With transition-state theory on ωB97M-V//r²SCAN+rVV10 with a CCSD(T) cluster correction, we obtain for the etch step (*Si)2Si(OH)2 + H2O(g) → (*Si)Si(OH)3 + *SiH (H2O breaking the Si-Si back bond; once the site has reacted with 1 H2O) on mono-H-terminated Si(100)-(2×1) (one H bonded to each dimer atom) (1.18 nm² supercell) (remark: r2SCAN+rVV10 missed its lab check on barriers) a log10 r (r in s⁻¹ per free site) from the gas phase at 1 Torr, 25 °C of -17.3, a log10 r (r in s⁻¹ per free site) from the gas phase at 1 Torr, 250 °C of -9.2, a log10 r (r in s⁻¹ per free site) from the gas phase at 1 Torr, 600 °C of -4.8, a log10 of the kinetic constant in s⁻¹ for the adsorbed molecule passing over the barrier at 25 °C of -13.4, a log10 of the kinetic constant in s⁻¹ for the adsorbed molecule passing over the barrier at 250 °C of -2.6 and a log10 of the kinetic constant in s⁻¹ for the adsorbed molecule passing over the barrier at 600 °C of 3.0. With RPBE, we obtain for germanium (Ge) in No. 227 (isotropic in-plane tensile strain, (111) orientation, out-of-plane lattice spacing optimized) an average biaxial true stress at 24% equibiaxial strain of 9.30 GPa. Calculations on Pb on W's site in 2H-WSe2 in P63/mmc with DFT-HSE06 yield a Pb–Se nearest-neighbour bond length for charge 0 of 2.69 Å, a Δr(Pb) from the lattice site, q = 0 of 0.08 Å, a Pb–Se nearest-neighbour bond length for charge -1 of 2.68 Å, a Δr(Pb) from the lattice site, q = -1 of 0.18 Å, a Pb–Se nearest-neighbour bond length for charge -2 of 2.68 Å and a Δr(Pb) from the lattice site, q = -2 of 0.23 Å. With ωB97M-V/C-PCM//B3LYP-D4, we obtain for the Si(OSiH3)2(OH)-OSiH3 + OH⁻ + N(CH3)4⁺ reaction (aqueous, Si-O cleavage, SiO2 cluster model) (associative mechanism, 3 additional explicit waters, preformed etchant complex at 1 mol/L) (remark: this method missed its lab check) a Gibbs free energy of the reactant complex relative to the separated reactants at 25 °C of -31.6 kJ/mol, an activation free energy ΔG‡ from the isolated reactants to TS1 at 25 °C (H transfer with formation of the Si-O bond) of 35.7 kJ/mol, a Gibbs free energy of the intermediate (adduct) relative to the separated reactants at 25 °C of -16.1 kJ/mol, a free energy of the second transition state (Si–O bond breaking) relative to the isolated reactants at 25 °C of 7.5 kJ/mol and a G(product complex) − G(separated reactants) at 25 °C of -25.0 kJ/mol.